When F-43m YNiSb(110) on I41/amd HfSiO4(101) is calculated with r2SCAN+rVV10 with HSE06 band edges, the band offset VBM(YNiSb) − VBM(HfSiO4) is 4.51 eV and the band offset CBM(YNiSb) − CBM(HfSiO4) is -2.38 eV.